Calculated properties

According to PBEsol+D3(BJ), Ag₂HgGeTeSSe₂ in P1 (remark: doubtful: it includes the strain energy of another functional's geometry) has an energy of mixing from Ag2HgGeS2Se2 and Ag2HgGeTe2Se2 in the C2 structure of 8.618 meV/atom.